Simulation summary

H-covered GaN(0001), reaction AlCH3(g) + H* → AlH(CH3)* (insertion in a surface bond) at a surface Ga atom, H on three top atoms in four, 1.05 nm² cell by HSE06-D3(BJ)//r2SCAN+rVV10 (remark: not checked against measurements) -> adsorption energy of the reactant before it reacts (negative values mean binding) -3.03 eV, reaction energy relative to the separated reactants -2.56 eV
amorphous La2O3 film on amorphous HfO2, O atom (bonded to 5 La at 2.37 to 2.90 Å; 6.0 Å from the defect's centre; 5.0 Å into the amorphous La2O3 from the other interface) at an O vacancy (charge 0; 3.5 Å into the amorphous La2O3 from the interface) in a stack by r2SCAN ΔSCF on HSE06 geometries (remark: atoms' shifts narrowly missed their lab check; one small model of the interface; includes a wider rearrangement of the stack; atoms move off their sites; the atoms were relaxed in a higher electronic state) -> O 1s CLS vs. mean BE inside defect-free a-La2O3 -0.13 eV
Ti60Al15C25 in amorphous form, melt-quench model by PBEsol (remark: some light atoms bonded to each other; a learned potential made the glass) -> mass density 4.33 g/cm3
SiO2 on the polar faces of 4H-SiC, C atom (bonded to 4 Si at 1.86 to 1.90 Å; 3.2 Å from the defect's centre; 0.7 Å into the 4H-SiC from the interface at the C face (000-1) of 4H-SiC) at Si on C's site (charge 0; 0.4 Å into the 4H-SiC from the interface at the C face (000-1) of 4H-SiC) in a stack by HSE06 (remark: one small model of the interface) -> ground-state intrinsic atomic orbital charge q_IAO of C -1.11 e
the reaction CH3CH2C* → CH3CHC* + H* on Ir(100) by rev-vdW-DF2 -> r(C···H) of the scissile bond in the transition structure 1.53 angstrom, ν‡ (magnitude of the imaginary frequency, fixed slab) 727 1/cm, net Bader charge of the adsorbate at the transition state -0.27 e, ΔE_ZPE‡ for the forward reaction -0.15 eV
H-covered Ge(001)-2×1, with its top layer of Si, band of the bend of SiH bonded to two Ge (the higher in wavenumber of 2 such; one mode per cell) at the reacting site after the step H* + H* → H2(g) (with both atoms from the first of two neighbouring top atoms that aren't dimerised (SiH-H and SiH-H); each site atom also has an outer H), 2.6 nm² per periodic cell by r2SCAN+rVV10 (remark: not checked against measurements; the product may have lower forms) -> IR band intensity per simulation cell (electric field along the surface normal) 0.0 km/mol
dinickel silicide (Ni2Si) [Pnma], Ge_Ni, energetically preferred site among the inequivalent ones by PBEsol on r2SCAN geometries (remark: not checked against measurements) -> solution energy of Ge relative to bulk Ge and bulk Ni 2.36 eV
(0001)-oriented wurtzite Al0.67Sc0.33N between shorted (111)-oriented platinum electrodes, 8 cation planes thick, ordered alloy with zigzag chains of the rarer cation, fcc Pt strained to fit the film, abrupt single-domain model, with Ta in place of the metal of the electrode's first plane at its top interface, at the bottom electrode by r2SCAN+rVV10 (remark: this method missed its lab check; an electrode reconstructed; includes any change in the interface's bonding) -> Φn(P away from electrode) − Φn(P toward electrode) -0.39 eV, screening length λ_eff -0.016 angstrom
hydroxylated monoclinic HfO2(-111), with 2.3 terminal OH, 2.3 bridging OH and 2.3 H2O per nm², Xe atom (no bond to the surface) of reacted XeF2 (split into Xe (with no bond to the surface) and 2 × F (on Hf)), coverage 0.76 per nm² by HSE06 ΔSCF on r2SCAN+rVV10 geometries (remark: its lab check passed, but had no case like this; other products may be lower) -> Xe 3d5/2 BE (vs. E_vac of the adsorbate-free surface, one-point calibration to experiment) 675.57 eV
α-cristobalite SiO2(101) with a single-silanol density of 4.9 nm⁻², band of the rock of CH3 bonded to N (the 3rd highest in wavenumber of 3 such; 4 modes per cell) at the reacting site after the step O-H* + HfCp(NMe2)3 → O-Hf(C5H5)(NMe2)2* + HNMe2, 1.6 nm² per periodic cell by rev-vdW-DF2 (remark: such values missed their lab check in r2SCAN+rVV10; the product may have lower forms) -> harmonic band position averaged over modes with intensities as weights 1050 1/cm
4H-carborundum, As_i, 4H phase, 1 × 10^20 cm^-3 of defects with charge +5, ignoring phonon scattering by free carriers by PBEsol (partly with r2SCAN force constants) + T-matrix and Boltzmann transport (remark: the same calculation in r2SCAN missed its lab check on dopants that give free carriers; the defect's scattering is probably a little low; from a small supercell, whose images affect the defect strongly) -> defect contribution to the mean phonon scattering rate at 2 THz 0.72 ns⁻¹, defect contribution to the mean phonon scattering rate at 3 THz 4.0 ns⁻¹, defect contribution to the mean phonon scattering rate at 4 THz 16 ns⁻¹, defect contribution to the mean phonon scattering rate at 6 THz 220 ns⁻¹, defect contribution to the mean phonon scattering rate at 8 THz 250 ns⁻¹, defect contribution to the mean phonon scattering rate at 12 THz 250 ns⁻¹
amorphous phase of InGaZnO4 (3 K/ps quench), O atom (bonded to 1 In and 3 Zn; 3.94 Å from the defect) at interstitial H (charge -1; as H on metal; nearest metals Ga at 1.8 Å, In at 1.9 Å, Ga at 2.6 Å, In at 2.8 Å and Zn at 3.5 Å) by HSE06 on r2SCAN geometries (remark: such values missed their lab check; a learned potential made the glass; usually not the lowest form at this charge; includes a lasting rearrangement of the glass; the sign means little, as η is near 1) -> ¹⁷O quadrupolar coupling constant C_Q -2.53 MHz
reaction Si2H6* → 2 SiH3* on Ru/Si-terminated CsCl-type RuSi(110) precovered with 7.2 Cl per nm², slab cell with a surface area of 0.97 nm² by harmonic transition-state theory on RPBE//rev-vdW-DF2 (remark: the surface itself rearranges; the layer rearranges into a higher form than its reference, and a lower one may exist; any barrier to entering the layer is left out) -> log10 of the unblocked reaction probability per gas-surface encounter at 300 °C (no blocking by the layer) -10.8
SiHCl2 adsorbed on the Ni/Si-terminated (111) surface of NiSi precovered with 1.9 dmap per nm², 1.54 nm² cell, dmap: 1-dimethylamino-2-propoxide by RPBE//rev-vdW-DF2 (remark: the same calculation in rev-vdW-DF2 missed its lab check on clean surfaces; the layer has a lower arrangement that the search missed; the clean surface's cell may differ in width) -> change in adsorption energy relative to the clean surface (positive = weaker binding) -0.17 eV
splitting of surface-bound Si3H8 into adsorbed SiH3SiHSiH3 and one hydrogen adatom on the silicon-terminated (10-12) face of NbSi2 precovered with 5.2 iodine atoms per square nanometer, slab cell with a surface area of 1.53 nm² by r2SCAN+rVV10//rev-vdW-DF2 (remark: the same calculation in rev-vdW-DF2 missed its lab check on clean surfaces' barriers; the surface itself rearranges; the layer rearranges into a higher form than its reference, and a lower one may exist) -> Ea,rev (from separately adsorbed products) 0.88 eV
cobalt metal (Co) [Fm-3m], free-standing (111) nanofilm (thickness 4 nm), 20 atomic layers thick, [10-1] transport direction, T = 300 K by PBEsol (remark: not checked against measurements; a lower magnetic state may have been missed) -> Sharvin conductance per width GSh/W at a Fermi-level offset of -0.2 eV 63.0 G₀/nm, Sharvin conductance per width GSh/W at a Fermi-level offset of -0.1 eV 64.9 G₀/nm, Sharvin conductance per width GSh/W at a Fermi-level offset of +0.1 eV 72.2 G₀/nm, Sharvin conductance per width GSh/W at a Fermi-level offset of +0.2 eV 74.1 G₀/nm
amorphous In-Ga-Zn oxide (In:Ga:Zn = 2:1:2), Zn atom (bonded to 5 O; 3.25 Å from the defect) at an O vacancy holding two H (charge 0; as two H on metals; the missing O was bonded to 3 In and 1 Zn; nearest metals In at 2.0 Å, Zn at 2.1 Å, In at 2.2 Å, In at 2.3 Å and Zn at 3.6 Å) by LAK on r2SCAN geometries (remark: such values missed their lab check; a learned potential made the glass; the sign means little, as η is near 1) -> ⁶⁷Zn quadrupole coupling C_Q (eQV_zz/h) -16.4 MHz
a-In–Ga–Zn–O with cation ratio In:Ga:Zn = 3:1:1, O atom (bonded to 2 In and 2 Ga; 3.80 Å from the defect) at interstitial H (charge -1; as H on metal; nearest metals Zn at 1.7 Å, In at 1.8 Å, Zn at 2.8 Å, Ga at 3.1 Å and In at 3.2 Å) by r2SCAN (remark: not checked against measurements; a learned potential made the glass; usually not the lowest form at this charge; without the cell's charged background, about 0.2 eV higher per unit of positive charge; with the core hole its sign may differ) -> initial-state O 1s binding energy relative to the average for oxygen in the defect-free film 0.57 eV, O 1s binding energy shift in the initial-state approximation, relative to the same atom without the defect 0.01 eV
F⁻-induced Ge–Si bond scission in the SiGe model cluster GeH2F-SiH3 in water, 3 extra explicit H2O, [etchant] = 1 M, direct route, no adduct by PBE0-D3(BJ)/SMD//B3LYP-D4 (remark: this method missed its lab check; ωB97M-V's barriers for Ge and SiGe are far above those from measured etch rates) -> ΔG‡(25 °C, largest rise from reactants or any earlier minimum) 148.7 kJ mol⁻¹, log10(k_Eyring/s⁻¹) per bond at 25 °C with 1 mol/L etchant -13.3
initially clean Au(100) after adsorption of 0.7 I atoms per nm², reaction HI(g) → I(surface) + 1/2 H2(g), 1.34 nm² slab cell by RPBE//r2SCAN+rVV10 (remark: r2SCAN+rVV10 missed its lab check) -> ΔEr averaged over coverage from 0 to this value -0.72 eV
ZnF2(110) slab with one more ZnF2 unit, ligand transfer F* + Hhfac → hfac* + HF, which hands hfac to the added Zn atom (originally bonded to 5 F), 1.65 nm² slab cell by RPBE//r2SCAN+rVV10 (remark: not checked against measurements) -> ΔE_ads before reaction (negative if bound) -0.07 eV, reaction energy from the separated reactants to the separated products 0.00 eV, energy of reaction from the isolated reactants to the adsorbed products, without desorption -0.09 eV, E_des(product) 0.09 eV
interstitial F in a heterostructure of amorphous Ta2O5 between TiN(001) electrodes carrying 5.2 extra O per square nanometre, interface #1, 2.0 Å from the electrode's outermost atomic layer, 8.6×10¹³/cm² by PBEsol (remark: one site in one model; only its sign was checked against measurements) -> change in the barrier to electrons at the gate electrode (positive when the effective work function goes up) 0.15 eV
hydrogen-terminated InN(000-1) surface, reaction Al(CH3)3(g) + H* → Al(CH3)2* + CH4(g) (exchange with a surface group; the molecule's C atom bonds to the surface group's H atom, and the rest of the molecule stays on the surface) at a surface N atom, 3/4 ML H, 1.30 nm² supercell by r2SCAN+rVV10 (remark: not checked against measurements) -> activation barrier relative to the adsorbed state 1.53 eV, energy of the transition state above the separated reactants -0.91 eV, reverse barrier from the adsorbed products 0.51 eV
the gas-phase ion-pair formation e⁻ + WOCl4(OH2) → WOCl3(OH2)⁺ + Cl⁻ + e⁻ by CCSD(T)//ωB97X-D3(BJ) (remark: not checked against measurements; some of this molecule's thresholds have a large triples correction) -> thermochemical threshold at 0 K 7.01 eV